[r2SCAN meta-GGA] BaGaAlO₄ (space group C2): average QTAIM atomic volume of Ba = 25.4 Å3, average QTAIM atomic volume of Ga = 8.8 Å3, average QTAIM atomic volume of Al = 3.5 Å3, average QTAIM atomic volume of O = 17.4 Å3
[r2SCAN meta-GGA] Sc4PtC2 (space group Cmcm): average QTAIM atomic volume of Sc = 11.0 Å3, average QTAIM atomic volume of Pt = 31.6 Å3, average QTAIM atomic volume of C = 18.7 Å3
[r2SCAN+U+rVV10] NaFe₂Cl₆ (space group C2): average QTAIM atomic volume of Na = 9.0 Å3, average QTAIM atomic volume of Fe = 12.6 Å3, average QTAIM atomic volume of Cl = 33.0 Å3
[r2SCAN meta-GGA] V₂C (space group P3̄m1): average QTAIM atomic volume of V = 10.9 Å3, average QTAIM atomic volume of C = 10.4 Å3
[r2SCAN+rVV10] C₁₆H₁₀N₄O₈Zn₂ (space group P2₁/c): average QTAIM atomic volume of Zn = 9.5 Å3, average QTAIM atomic volume of C = 9.1 Å3, average QTAIM atomic volume of O = 15.8 Å3, average QTAIM atomic volume of N = 14.6 Å3, average QTAIM atomic volume of H = 5.7 Å3
[r2SCAN meta-GGA] Y₄MgGe₄ (space group Pnma): average QTAIM atomic volume of Y = 17.0 Å3, average QTAIM atomic volume of Mg = 7.3 Å3, average QTAIM atomic volume of Ge = 32.3 Å3
[r2SCAN meta-GGA] TiMnIr₂ (space group P4/mmm): average QTAIM atomic volume of Ti = 8.6 Å3, average QTAIM atomic volume of Mn = 9.9 Å3, average QTAIM atomic volume of Ir = 19.3 Å3
[r2SCAN+rVV10] C4H10O3S (space group P21/c): average QTAIM atomic volume of C = 8.1 Å3, average QTAIM atomic volume of H = 5.3 Å3, average QTAIM atomic volume of O = 16.3 Å3, average QTAIM atomic volume of S = 16.7 Å3
[r2SCAN meta-GGA] Sc₃Ni₄Sn₄ (space group Immm): average QTAIM atomic volume of Sc = 11.9 Å3, average QTAIM atomic volume of Ni = 16.7 Å3, average QTAIM atomic volume of Sn = 23.9 Å3
[r2SCAN meta-GGA] Mg₃Cu₈Ga (space group R3m): average QTAIM atomic volume of Mg = 6.0 Å3, average QTAIM atomic volume of Cu = 16.1 Å3, average QTAIM atomic volume of Ga = 18.0 Å3
[r2SCAN meta-GGA] V₅B₂As (space group I4/mcm): average QTAIM atomic volume of V = 10.1 Å3, average QTAIM atomic volume of B = 10.5 Å3, average QTAIM atomic volume of As = 18.3 Å3
[r2SCAN meta-GGA] Y₂VB₆ (space group P6/mmm): average QTAIM atomic volume of Y = 12.5 Å3, average QTAIM atomic volume of V = 10.6 Å3, average QTAIM atomic volume of B = 10.1 Å3
[r2SCAN+rVV10] Rb2U2HfTe6 (space group C2/m): average QTAIM atomic volume of Rb = 30.5 Å3, average QTAIM atomic volume of U = 24.1 Å3, average QTAIM atomic volume of Hf = 15.6 Å3, average QTAIM atomic volume of Te = 48.2 Å3
[r2SCAN meta-GGA] SrIrPt (space group Imma): average QTAIM atomic volume of Sr = 16.1 Å3, average QTAIM atomic volume of Ir = 21.0 Å3, average QTAIM atomic volume of Pt = 21.0 Å3
[r2SCAN+rVV10] Cs₃BiO₃ (space group P2₁3): average QTAIM atomic volume of Cs = 35.1 Å3, average QTAIM atomic volume of Bi = 30.6 Å3, average QTAIM atomic volume of O = 18.0 Å3
[r2SCAN+U] Cd₂FePuO₆ (space group R3̄): average QTAIM atomic volume of Cd = 15.0 Å3, average QTAIM atomic volume of Fe = 7.5 Å3, average QTAIM atomic volume of Pu = 14.4 Å3, average QTAIM atomic volume of O = 12.6 Å3
[r2SCAN meta-GGA] K₄V₂O₅S₂ (space group C2/m): average QTAIM atomic volume of K = 20.9 Å3, average QTAIM atomic volume of V = 8.3 Å3, average QTAIM atomic volume of O = 19.3 Å3, average QTAIM atomic volume of S = 36.3 Å3
[r2SCAN meta-GGA] VRh₂Ir (space group Cmcm): average QTAIM atomic volume of V = 8.8 Å3, average QTAIM atomic volume of Rh = 14.4 Å3, average QTAIM atomic volume of Ir = 16.6 Å3
[r2SCAN+rVV10] C₁₈H₁₀FeN₄ (space group P1̄): average QTAIM atomic volume of Fe = 10.2 Å3, average QTAIM atomic volume of C = 10.2 Å3, average QTAIM atomic volume of N = 22.5 Å3, average QTAIM atomic volume of H = 6.0 Å3
[r2SCAN meta-GGA] Sc2CuZn2 (space group C2/m): average QTAIM atomic volume of Sc = 12.4 Å3, average QTAIM atomic volume of Cu = 19.6 Å3, average QTAIM atomic volume of Zn = 21.6 Å3
[r2SCAN+rVV10] C₂₃H₁₆S (space group P1̄): average QTAIM atomic volume of C = 10.9 Å3, average QTAIM atomic volume of H = 6.7 Å3, average QTAIM atomic volume of S = 24.7 Å3
[r2SCAN meta-GGA] Nb2Si2O8(SO4) (space group Cc): average QTAIM atomic volume of Nb = 9.0 Å3, average QTAIM atomic volume of Si = 2.8 Å3, average QTAIM atomic volume of S = 3.4 Å3, average QTAIM atomic volume of O = 16.8 Å3
[r2SCAN+U] MgMn3CrO8 (space group C2/m): average QTAIM atomic volume of Mg = 4.8 Å3, average QTAIM atomic volume of Mn = 7.1 Å3, average QTAIM atomic volume of Cr = 7.9 Å3, average QTAIM atomic volume of O = 13.1 Å3
[r2SCAN+U] K₂MgCrF₆ (space group I4/mmm): average QTAIM atomic volume of K = 18.0 Å3, average QTAIM atomic volume of Mg = 4.4 Å3, average QTAIM atomic volume of Cr = 10.1 Å3, average QTAIM atomic volume of F = 14.3 Å3